Computed values

1. Ti3HfC2N2 (P4/mmm), tin-on-titanium substitution (Sn_Ti) (next to 4 C and 2 N), 1 in 12: DFT-LDA (remark: doubtful: it includes the strain energy of another functional's geometry) energy of substitution 6.45 eV
2. Ca2PdZn4Si3 (P-4m2), Na substituting for Ca, 1 in 8: r2SCAN meta-GGA energy of substitution 1.63 eV
3. Zr2Si (I4/mcm), La substituting for Zr, 1 in 16: r2SCAN meta-GGA energy of substitution 1.79 eV
4. BiSb3S6 (P2_1/m), zinc-on-antimony substitution (Zn_Sb) (site 1 of 3), 1 in 12: BEEF-vdW (remark: doubtful: it includes the strain energy of another functional's geometry) energy of substitution -0.09 eV
5. CdZn3S2Se2 (Cm), Cu substituting for Cd, 1 in 4: PET-OMat-S+D3(BJ) (machine-learned potential) energy of substitution 1.04 eV
6. FeNaK2O3 (Cmme), arsenic-on-oxygen substitution (As_O) (next to 1 Fe), 1 in 12: HSE06 hybrid DFT energy of substitution 4.36 eV
7. Sb4Te3 (R-3m), cadmium-on-antimony substitution (Cd_Sb) (3-fold site), 1 in 16: optB86b-vdW (remark: doubtful: it includes the strain energy of another functional's geometry) energy of substitution 0.54 eV
8. 1T-TiTe2 (P-3m1), Bi substituting for Te, 1 in 18: HSE06+D3(BJ) (remark: doubtful: it includes the strain energy of another functional's geometry) energy of substitution 1.25 eV